Computed values

According to HSE06 hybrid DFT, Cl on C's site next to P on Si's site in 4H-SiC in P63mc (4H polytype, charge -1, spin 1/2, on the hexagonal site of C and the quasi-cubic site of Si, about C1 symmetry, nucleus: Si with 4 C at 1.88 to 1.89 Å, 2.68 Å from the atom with the most spin) (remark: the isotropic part lacks core polarization) has a ²⁹Si a$_{iso}$ of -25.2 MHz and a ²⁹Si anisotropic HFCC A$_{aniso}$ (A∥ = A$_{iso}$ + 2A_aniso) of -1.46 MHz.

At the ωB97M-V//ωB97X-D3(BJ) level, the gas-phase dissociative electron attachment e⁻ + CoCp(thf) → Co(thf) + Cp⁻ (thf: tetrahydrofuran) (remark: not checked against measurements) shows a 0 K thermochemical threshold energy of 1.59 eV.